## Hg₂SeS (I4̄2d)
r²SCAN+rVV10 results
calculated energy band gap: 0.00 eV